PdGe (palladium monogermanide) in I-4m2 / GGA-PBEsol / ρ 8.956 g cm⁻³ / mean distance to the closest neighbouring atom 2.549 Å / a 4.908 Å / c 2.757 Å / average nearest-neighbor distance at the 6-coordinate Pd site 2.618 Å
ordered Ti3Al0.5In0.5C in Pmma, (100)-plane biaxial strain: +3%, cell clamped out of plane / PET-OMat-S (machine-learned potential) / strain energy 27.11 meV atom⁻¹ / mean in-plane stress σ∥ (positive = tensile) 9.055 GPa
Al8C3Si3 in Cm, (001)-plane biaxial strain: +3% / GGA-PBEsol / density of states within about 0.4 eV of the Fermi energy 0.238 states/eV per atom / strain energy 9.365 meV atom⁻¹ / mean in-plane stress σ∥ (positive = tensile) 1.886 GPa
Cs3Gd2Br9 in R-3c / PBE+U / a 14.03 Å / c 20.18 Å; vs observed: a = 13.721, c = 19.39 Å (Cs3Tl2Cl9 type, Guinier powder diffraction)
KLaZr2O6 in Amm2 / SevenNet-0 (machine-learned potential) / volume per atom 15 Å³ per atom
BeLa2Sb2Se in P-6m2 / r²SCAN / a 4.633 Å / c 11.74 Å / ρ 4.637 g cm⁻³ / mean distance to the closest neighbouring atom 2.728 Å
Cd2SnGeO6 in R3, +1.6% biaxial strain in the (0001) plane / MACE-MPA-0 (machine-learned potential) / strain energy 6.167 meV atom⁻¹ / mean in-plane stress σ∥ (positive = tensile) 4.792 GPa
GeZr3O8 in C222 / GGA-PBE / lowest zone-center optical phonon frequency (negative if imaginary) 112.1 cm⁻¹